First-principles data

- Cd₆S₅Te in P1, triclinic: r²SCAN mean atomic volume 26.9 Å3/atom